Calculated properties

compound, symmetry, method, formation energy from the elements [eV atom⁻¹]
orthorhombic RbNp₂F₇, "Cmmm, orthorhombic", r2SCAN, -3.84
monoclinic PbAc₂Si₂S₈, "Cc, monoclinic", r²SCAN+rVV10, -1.53
monoclinic C₁₂H₁₇NS₂, "P2₁, monoclinic", r²SCAN+rVV10, -0.07
Ni2O(SO4), I41/amd, r²SCAN+U, -1.38
cubic LaMg₂Zn, "F-43m, cubic", r2SCAN, -0.21
monoclinic Rb₂BeAsH, "P2₁/m, monoclinic", r²SCAN+rVV10, -0.43
ZnRhTeO6, P-31c, r2SCAN, -1.09
cubic Rb₂LiAmCl₆, "Fm-3m, cubic", r²SCAN+rVV10, -2.32